First-principles data

At the DFT-r2SCAN level, L12 yttrium trialuminide shows a rigidity modulus of 71 GPa and an E-modulus of 166 GPa. At the DFT-r2SCAN level, B8 aluminum phosphide shows a square root of the Fermi-surface average of v_F² of 7.80 10⁵ m/s, a ħω_p,a of 2.75 eV, a ħω_p,b of 2.75 eV and a plasma frequency for light polarized along c of 3.70 eV.